Simulation summary

formula & symmetry & method & remark & mixing energy relative to MgCdSe2 and MgZnSe2 in the Cm structure [meV/atom] \\
\hline
ordered Mg0.5Zn0.25Cd0.25Se & Cm & r²SCAN+D3(BJ)-ATM & doubtful: it includes the strain energy of another functional's geometry & 6.410 \\